| Formula | Space group | System | Functional | Remark | Result |
|---|---|---|---|---|---|
| MnFe2Sn | P4/mmm | - | PBEsol | - | ΔH_f 0.1 eV per atom |
| Au1 Ni1 Zr2 | No. 26 | - | PET-OMat-S (machine-learned potential) | - | ΔH_f -0.5 eV per atom |
| Co3Pd2Si5 | P4/mmm | - | r²SCAN+rVV10 | - | V/N 12 Å^3/atom |
| Hf1 In1 Pd2 | No. 123 | -0.75% [100] uniaxial strain | MS-PBEl | - | electronic DOS in a window of about ±0.2 eV centered on the Fermi energy 0.475 states/eV per atom; average Fermi velocity 4.400 10⁵ m/s; strain energy E_s 0.264 meV atom⁻¹; uniaxial stress (tension positive) -0.500 GPa |
| Cd1 Cr2 O6 V1 | No. 146 | +3% [112̄0] uniaxial strain | r²SCAN | - | net magnetic moment μ 0.7 μB/atom |
| Ca5Mg | C2/m | - | LDA | - | electronic DOS in a window of about ±0.2 eV centered on the Fermi energy 1.174 states/eV per atom |
| FePt2Ga | I4/mmm | - | LDA | - | orbital magnetic moment μ_L of the most magnetic species 0.020 μ_B |
| Bi1 F1 S1 | No. 62 | - | rSCAN | doubtful: it includes the strain energy of another functional's geometry | ΔH_f -1.4 eV per atom |
| Ag3 Cu2 Sn1 | No. 65 | - | PBEsol | - | bulk modulus B_0 118 GPa |
| Al1 Cu2 Mo1 | No. 123 | - | PET-OMat-S (machine-learned potential) | - | ΔH_f 0.0 eV per atom |
| Hf1 N4 Ti1 Zr2 | No. 5 | - | MACE-MPA-0 (machine-learned potential) | - | polycrystalline transverse sound velocity 3.976 km s⁻¹; Debye temperature from elastic wave velocities 584.2 K |
| Bi1 Se3 Te1 | No. 11 | at 6 GPa | PBEsol | doubtful: it relaxed to a cell whose proportions differ from the given one's by over 8% | reflectance (589 nm) 60.56 %; index of refraction at 589 nm 4.670; Im(ñ) at 589 nm 3.900; index of refraction at 193 nm 1.089; Im(ñ) at 193 nm 1.781 |